With r2SCAN+rVV10, we obtain for polar orthorhombic (Pca21) HfO2 with Sn on 3.12% of the cation sites and uncompensated vacancies on 1.56% of the O sites (stress-free, one quasi-random Hf31SnO63 cell, single domain, axis 1 the long one and 3 along the polarization as counted from fluorite) a clamped-ion piezoelectric constant e33 of 0.64 C/m², an internal-strain part of the piezoelectric constant e33 of -1.94 C/m² and a clamped-ion elastic constant C33 of 443 GPa.
With r2SCAN+rVV10, we obtain for polar orthorhombic (Pca21) HfO2 with Pb on 9.38% of the cation sites and compensating vacancies on 4.69% of the O sites (stress-free, one quasi-random Hf29Pb3O61 cell, single domain, axis 1 the long one and 3 along the polarization as counted from fluorite) a clamped-ion piezoelectric constant e33 of 0.61 C/m², an internal-strain part of the piezoelectric constant e33 of -2.11 C/m² and a clamped-ion elastic constant C33 of 411 GPa.
With r2SCAN+rVV10, we obtain for Sc-doped polar orthorhombic Hf$_{0.25}$Zr$_{0.75}$O$_2$ (Pca2₁) with Sc on 6.25% of cation sites and charge-compensating vacancies on 1.56% of O sites (stress-free, one quasi-random Zr23Hf7Sc2O63 cell, single domain, axis 1 the long one and 3 along the polarization as counted from fluorite) a clamped-ion piezoelectric constant e33 of 0.61 C/m², an internal-strain part of the piezoelectric constant e33 of -1.99 C/m² and a clamped-ion elastic constant C33 of 427 GPa.
With r2SCAN+rVV10, we obtain for wurtzite AlN co-doped with Ca (8.33% of cation sites) and Sn (8.33% of cation sites) (stress-free, one quasi-random Al40Ca4Sn4N48 cell, single domain) a clamped-ion piezoelectric constant e33 of -0.43 C/m², an internal-strain part of the piezoelectric constant e33 of 1.94 C/m² and a clamped-ion elastic constant C33 of 425 GPa.
Calculations on wurtzite Al$_{0.83}$Sc$_{0.17}$N containing 4.17 at.% indium relative to total cations (stress-free, one quasi-random Al38Sc8In2N48 cell, single domain) with r2SCAN+rVV10 yield a clamped-ion piezoelectric constant e33 of -0.52 C/m², an internal-strain part of the piezoelectric constant e33 of 2.36 C/m² and a clamped-ion elastic constant C33 of 411 GPa.
Calculations on ZrO$_2$:(Y,F) in the polar Pca2₁ phase, 12.5% cation-site Y and 6.25% anion-site F (stress-free, one quasi-random Zr28Y4O60F4 cell, single domain, axis 1 the long one and 3 along the polarization as counted from fluorite) with r2SCAN+rVV10 yield a clamped-ion piezoelectric constant e33 of 0.57 C/m², an internal-strain part of the piezoelectric constant e33 of -1.94 C/m² and a clamped-ion elastic constant C33 of 402 GPa.
With r2SCAN+rVV10, we obtain for wurtzite Al$_{0.67}$Sc$_{0.33}$N containing 16.7 at.% boron relative to total cations ((0001) film at -3% biaxial strain, one quasi-random Al24Sc16B8N48 cell, single domain) a clamped-ion piezoelectric constant e33 of -0.60 C/m², an internal-strain part of the piezoelectric constant e33 of 1.96 C/m² and a clamped-ion elastic constant C33 of 419 GPa.
With r2SCAN+rVV10, we obtain for wurtzite GaN co-doped with Mg (12.5% of cation sites) and Ge (12.5% of cation sites) (stress-free, one quasi-random Ga36Mg6Ge6N48 cell, single domain) a clamped-ion piezoelectric constant e33 of -0.76 C/m², an internal-strain part of the piezoelectric constant e33 of 1.62 C/m² and a clamped-ion elastic constant C33 of 444 GPa.
Calculations on wurtzite-type Al$_{0.67}$Sc$_{0.33}$N containing Si at 12.5% of cation sites and charge-balancing cation vacancies at 4.17% of cation sites (stress-free, one quasi-random Al24Sc16Si6N48 cell, single domain) with r2SCAN+rVV10 yield a clamped-ion piezoelectric constant e33 of -0.53 C/m², an internal-strain part of the piezoelectric constant e33 of 2.69 C/m² and a clamped-ion elastic constant C33 of 389 GPa.
With r2SCAN+rVV10, we obtain for wurtzite ZnO co-doped with Na (4.17% of cation sites) and Sc (4.17% of cation sites) (stress-free, one quasi-random Zn44Na2Sc2O48 cell, single domain) a clamped-ion piezoelectric constant e33 of -0.65 C/m², an internal-strain part of the piezoelectric constant e33 of 2.09 C/m² and a clamped-ion elastic constant C33 of 296 GPa.
With r2SCAN+rVV10, we obtain for polar orthorhombic Hf$_{0.5}$Zr$_{0.5}$O$_2$ (space group Pca2_1) with 3.12% of the cations replaced by La and 3.12% by Ta (stress-free, one quasi-random Hf15Zr15LaTaO64 cell, single domain, axis 1 the long one and 3 along the polarization as counted from fluorite) a clamped-ion piezoelectric constant e33 of 0.64 C/m², an internal-strain part of the piezoelectric constant e33 of -2.30 C/m² and a clamped-ion elastic constant C33 of 434 GPa.
Calculations on Y-doped polar orthorhombic ZrO$_2$ (Pca2₁) with Y on 6.25% of cation sites and charge-compensating vacancies on 1.56% of O sites ((111) film at -2% biaxial strain, one quasi-random Zr30Y2O63 cell, single domain, axis 1 the long one and 3 along the polarization as counted from fluorite) with r2SCAN+rVV10 yield a clamped-ion piezoelectric constant e33 of 0.62 C/m², an internal-strain part of the piezoelectric constant e33 of -2.67 C/m² and a clamped-ion elastic constant C33 of 438 GPa.